Calculated properties

Calculations on LiBaP in P4/nmm (gap: G0W0, wavelength: 589, thickness: 100) with r2SCAN+rVV10 with independent particles and G0W0's gap, where absorption reaches 1 per μm yield an optical absorption edge taken at α = 1 μm⁻¹ of 0.99 eV. Calculations on F23 Hg6 Na3 Sn4 in P1, no. 1 with r2SCAN with independent particles and HSE06's gap, where absorption reaches 1 per μm (remark: by direct transitions alone, 0.18 eV above the indirect gap) yield an optical absorption edge taken at α = 1 μm⁻¹ of 3.61 eV. With r2SCAN+rVV10 with independent particles and G0W0's gap, where absorption reaches 1 per μm, we obtain for TaNbTe2I2 in Cm (gap: G0W0, wavelength: 1064, thickness: 500) (remark: by direct transitions alone, 0.03 eV above the indirect gap) an optical absorption edge taken at α = 1 μm⁻¹ of 0.90 eV. With r2SCAN+rVV10 with independent particles and HSE06's gap, where absorption reaches 1 per μm, we obtain for As1 P1 Se3 in P3, no. 143 (remark: by direct transitions alone, 0.06 eV above the indirect gap) an optical absorption edge taken at α = 1 μm⁻¹ of 1.42 eV. Calculations on Cl4 Mg2 Mo1 Te2 in P3m1, no. 156 with r2SCAN+rVV10 with independent particles and HSE06's gap, where absorption reaches 1 per μm yield an optical absorption edge taken at α = 1 μm⁻¹ of 1.38 eV. Calculations on B6 Nb1 O12 Rb1 in R-3c, no. 167 (gap: HSE06, wavelength: 196, thickness: 500) with r2SCAN+rVV10 with independent particles and HSE06's gap, where absorption reaches 1 per μm yield an optical absorption edge taken at α = 1 μm⁻¹ of 5.74 eV. With r2SCAN+rVV10 with independent particles and HSE06's gap, where absorption reaches 1 per μm, we obtain for K4 P2 Zn1 in R-3m, no. 166 (remark: by direct transitions alone, 0.79 eV above the indirect gap) an optical absorption edge taken at α = 1 μm⁻¹ of 2.47 eV. With r2SCAN+rVV10 with independent particles and HSE06's gap, where absorption reaches 1 per μm, we obtain for Cl6 Cr1 Cs2 in I4/mmm, no. 139 (gap: HSE06, wavelength: 589, thickness: 500) an optical absorption edge taken at α = 1 μm⁻¹ of 1.62 eV.